Simulation summary

When N interstitial in a stack of amorphous ZrO2 between two TiN(001) electrodes with 5.2 more O per nm² (distance to the outermost electrode plane 0.9 Å, interface 1, sheet density 8.6×10¹³ cm⁻²) is calculated with DFT (r2SCAN) (remark: one site in one model; not checked against measurements), the defect formation energy for electrons exchanged with the electrode Fermi level, with respect to N2 molecules is 1.92 eV.
When Nb on Hf's site in a stack of amorphous HfO2 between TiN(001) electrodes (2.1 Å from the electrode's outer plane at interface 1, at a site bonded to 1 N + 5 O, 8.6×10¹³ per cm²) is calculated with LAK (remark: one site in one model; not checked against measurements), the formation energy at the electrode's Fermi level (against bcc Nb and hcp Hf) is 2.35 eV.
When B interstitial in an Ru(0001)/amorphous Al2O3/Ru(0001) stack (distance to the outermost electrode plane 1.5 Å, interface 1, sheet density 10.5×10¹³ cm⁻²) is calculated with DFT (r2SCAN) (remark: one site in one model; not checked against measurements), the formation energy at the electrode's Fermi level (against α-rhombohedral B) is -1.10 eV.
When Mo on Hf's site in a stack of monoclinic HfO2(010) between Mo(110) electrodes (7-fold O-coordinated site in m-HfO2, 10.4 Å from the electrode's outermost plane at interface 1, 9.4×10¹³ cm⁻²) is calculated with hybrid DFT (HSE06) (remark: one site in one model; a hybrid's energy for a metal is a doubtful reference; not checked against measurements), the formation energy at the electrode's Fermi level (against bcc Mo and hcp Hf) is 5.55 eV.